DFT results

ZnGaSnSb3 (Imm2), neutral Sb-on-Sn antisite, 30-atom cell; MS-B86bl; density of states within about 0.4 eV of the Fermi level: 0.132 states/eV per atom